Calculated properties

Formula	Symmetry	Case	Method	Remark	Result
AlSc	Pm-3m	O at a vacancy trap on the Sc sublattice, O coordinated by 2 Al and 3 Sc, vacancy formation energy included, O referenced to O2 gas and removed Sc to elemental Sc	PBEsol on rescaled r2SCAN geometries	not checked against measurements; a site further from the vacancy may bind it more	solution energy without ZPE correction -3.36 eV; heat of solution with the ZPE correction calculated in r2SCAN -3.33 eV
TaTiN2	I41/amd	Co_Ti, atomically ordered alloy	optB86b-vdW on r2SCAN geometries	not checked against measurements	defect formation energy of dissolved Co, chemical potentials fixed by bulk Co and bulk Ti 3.95 eV
amorphous sp²-BN	-	one HCl molecule, guest in the most stable position of one cell, its centre 3.25 Å from the nearest atom of the empty glass, nearest guest–host pair H–N at 2.16 Å	rev-vdW-DF2 on r2SCAN+rVV10 geometries	not checked against measurements; the glass is a bond-switching model; for the intact gas, which may also react with the glass	incorporation energy relative to the isolated gas species (negative if bound) -0.64 eV
Al2Cu	I4/mcm	In_Al	DFT (r2SCAN)	not checked against measurements	defect formation energy of dissolved In, chemical potentials fixed by bulk In and bulk Al 0.67 eV
Nb	Im-3m	interstitial C, most stable site, C next to 6 Nb, C taken from CH4 with release of H2	r2SCAN+rVV10 on rescaled r2SCAN geometries	the same calculation in r2SCAN missed its lab check on heats of solution	solution energy without ZPE correction 0.16 eV; heat of solution with the ZPE correction calculated in r2SCAN -0.40 eV
V	Im-3m	N at a vacancy trap site, N coordination: 5 V, incl. E_f(vacancy), N source: N2 gas	DFT (r2SCAN)	not checked against measurements; run without spin, though r2SCAN would give the crystal moments; a site further from the vacancy may bind it more	solution energy without ZPE correction -0.52 eV; solution energy E_sol including zero-point energy -0.50 eV
Ir	Fm-3m	O at a vacancy trap site, vacancy creation plus O insertion beside 3 Ir, H2O dissociating to supply O and give off H2	PBEsol on rescaled r2SCAN geometries	not checked against measurements	solution energy without ZPE correction 4.61 eV; heat of solution with the ZPE correction calculated in r2SCAN 4.41 eV
copper interstitial in hydrogenated SiCN glass, 39 at.% hydrogen	-	charge state +2, E_F at midgap, averaged over the lowest-energy site of each cell	PBEsol on r2SCAN geometries	not checked against measurements; the glass is a bond-switching model; an electronic state is unsure; the glass settled further in some cells	dissolution energy relative to bulk Cu 4.27 eV; incorporation energy relative to an isolated Cu atom 0.20 eV
an extra Cu atom in hydrogenated amorphous silicon nitride (SiN:H) with 20% H	-	charge +1, Fermi level at mid-gap, mean over cells' lowest sites	PBEsol on r2SCAN geometries	not checked against measurements; the glass is a bond-switching model; the glass settled further in some cells; the guest binds to a flaw of the glass in some cells	dissolution energy relative to bulk Cu 1.47 eV; incorporation energy relative to an isolated Cu atom -2.60 eV
an extra Mg atom in organosilicate glass (SiCOH) with one methyl group to three Si	-	charge +2, Fermi level at mid-gap, mean over cells' lowest sites	PBEsol on r2SCAN geometries	not checked against measurements; the glass is a bond-switching model	dissolution energy relative to bulk Mg 0.50 eV; incorporation energy relative to an isolated Mg atom -1.21 eV
amorphous SiO2 (low density)	-	one CH4 molecule, guest in the most stable position of one cell, its centre 3.5 Å from the nearest atom of the empty glass, nearest guest–host pair H–O at 2.76 Å	r2SCAN+rVV10	not checked against measurements; the glass is a bond-switching model	incorporation energy relative to the isolated gas species (negative if bound) -0.30 eV; vibrational zero-point contribution to the solution energy E_sol 0.03 eV
a-HfAl2O5	-	one He atom, guest in the most stable position of one cell, its centre 2.44 Å from the nearest atom of the empty glass, nearest guest–host pair He–O at 2.51 Å	r2SCAN on r2SCAN+rVV10 geometries	not checked against measurements; a learned potential made the glass	incorporation energy relative to the isolated gas species (negative if bound) 0.20 eV
methylated silica glass (SiCOH) with three Si atoms for every two methyl groups (simulation cell Si27C18O45H54)	-	one NH3 molecule, lowest-energy site in one cell, centered 2.44 Å from the nearest atom of the pristine glass, shortest H–H contact 2.39 Å	r2SCAN on r2SCAN+rVV10 geometries	not checked against measurements; the glass is a bond-switching model	incorporation energy relative to the isolated gas species (negative if bound) -0.20 eV
interstitial W in amorphous WN	-	initially placed in the largest voids and relaxed, averaged over sites	DFT (r2SCAN)	not checked against measurements; a learned potential made the glass	dissolution energy relative to bulk W 0.69 eV
HfN	Fm-3m	Al_i	DFT (r2SCAN)	not checked against measurements; it pushes an atom of N off its site	dissolution energy of Al, referenced to bulk Al 9.13 eV
a-Al2O3	-	one N2 molecule, guest in the most stable position of one cell, its centre 2.38 Å from the nearest atom of the empty glass, nearest guest–host pair N–Al at 2.24 Å	r2SCAN on r2SCAN+rVV10 geometries	not checked against measurements; a learned potential made the glass; for the intact gas, which may also react with the glass	incorporation energy relative to the isolated gas species (negative if bound) 0.90 eV
TiC	Fm-3m	Mg_i	DFT (r2SCAN)	not checked against measurements; it pushes an atom of C off its site	dissolution energy of Mg, referenced to bulk Mg 7.65 eV
amorphous carbon hydrogenated to 36 at.% H (model composition C96H54)	-	one NO molecule, guest in the most stable position of one cell, its centre 1.66 Å from the nearest atom of the empty glass, nearest guest–host pair O–H at 1.96 Å	r2SCAN+rVV10	not checked against measurements; the glass is a bond-switching model; the search can miss sites where the gas takes an electron or reacts	incorporation energy relative to the isolated gas species (negative if bound) -0.13 eV; vibrational zero-point contribution to the solution energy E_sol 0.04 eV
interstitial Ge in amorphous WN	-	initially placed in the largest voids and relaxed, averaged over sites	PBEsol on r2SCAN geometries	not checked against measurements; a learned potential made the glass	dissolution energy relative to bulk Ge 0.86 eV
an extra Co atom in amorphous CaMgSi2O6	-	charge +2, Fermi level at mid-gap, mean over cells' lowest sites	r2SCAN+rVV10 on r2SCAN geometries	not checked against measurements; a learned potential made the glass	dissolution energy relative to bulk Co 0.93 eV; incorporation energy relative to an isolated Co atom -3.97 eV
borophosphosilicate glass with a 3:2:14 molar ratio of boron to phosphorus to silicon (model composition Si28B6P4O75)	-	one He atom, guest in the most stable position of one cell, its centre 2.97 Å from the nearest atom of the empty glass, nearest guest–host pair He–O at 2.97 Å	r2SCAN+rVV10	not checked against measurements; the glass is a bond-switching model	incorporation energy relative to the isolated gas species (negative if bound) -0.04 eV; vibrational zero-point contribution to the solution energy E_sol 0.02 eV
NiSi	Pnma	interstitial Mg	RPBE on r2SCAN geometries	not checked against measurements; it pushes an atom of Ni off its site	dissolution energy of Mg, referenced to bulk Mg 2.76 eV
WN	Pm-3m	Ag_i	RPBE on r2SCAN geometries	not checked against measurements; it pushes an atom of W off its site	dissolution energy of Ag, referenced to bulk Ag 5.03 eV
interstitial Mo in amorphous Si4O5N2	-	charge state +1, E_F at midgap, averaged over the lowest-energy site of each cell	PBEsol on r2SCAN geometries	not checked against measurements; a learned potential made the glass	dissolution energy relative to bulk Mo 4.20 eV; incorporation energy relative to an isolated Mo atom -2.92 eV
added lanthanum atom in amorphous silicon oxycarbide with 9% C and no H	-	charge state 0, averaged over the lowest-energy site in each cell	DFT (r2SCAN)	not checked against measurements; the glass is a bond-switching model	dissolution energy relative to bulk La -0.77 eV; incorporation energy relative to an isolated La atom -4.70 eV
organosilicate glass (SiCOH) with one methyl group to each Si (modelled as Si22C22O33H66)	-	one HCl molecule, at one cell's lowest site, centred 2.17 Å from the nearest atom of the undisturbed glass, closest contact H to O 1.88 Å	rev-vdW-DF2 on r2SCAN+rVV10 geometries	not checked against measurements; the glass is a bond-switching model	incorporation energy relative to the isolated gas species (negative if bound) -0.33 eV
AlNi	Pm-3m	F at a vacancy trap on the Al sublattice, F coordinated by 2 Al, one Ni displaced from its lattice site onto the Al sublattice, vacancy formation energy included, referenced to F2 gas and elemental Al	r2SCAN+rVV10 on rescaled r2SCAN geometries	not checked against measurements	solution energy without ZPE correction 0.40 eV; heat of solution with the ZPE correction calculated in r2SCAN 0.41 eV
interstitial Au in amorphous Ti42Si8N50	-	initially placed in the largest voids and relaxed, averaged over sites	PBEsol on r2SCAN geometries	not checked against measurements; a learned potential made the glass; the glass settled further at some sites	dissolution energy relative to bulk Au 0.38 eV
amorphous SiO2 with one OH group to six Si, containing one interstitial In atom	-	charge state 0, averaged over the lowest-energy site in each cell	r2SCAN+rVV10 on r2SCAN geometries	not checked against measurements; the glass is a bond-switching model	dissolution energy relative to bulk In 1.79 eV; incorporation energy relative to an isolated In atom -0.85 eV
ZrN	Fm-3m	Co on N's site	DFT (r2SCAN)	not checked against measurements	dissolution energy of Co with bulk Co and N2 as reference states 5.33 eV
single interstitial La atom in a-SiBCN:H with 8% H	-	charge state +1, E_F at midgap, averaged over the lowest-energy site of each cell	DFT (r2SCAN)	not checked against measurements; the glass is a bond-switching model; the guest binds to a flaw of the glass in some cells; the glass settled further in some cells	dissolution energy relative to bulk La -3.40 eV; incorporation energy relative to an isolated La atom -7.33 eV
MoP	P-6m2	Al_Mo, Δμ_i ≤ 0 and vacancy E_f ≥ 0 as the only bounds on the rich limits, no limits from other compounds	DFT (r2SCAN)	not checked against measurements	defect formation energy of dissolved Al, Mo-rich chemical potentials, bulk Al reference 2.33 eV; defect formation energy of dissolved Al, P-rich chemical potentials, bulk Al reference 0.92 eV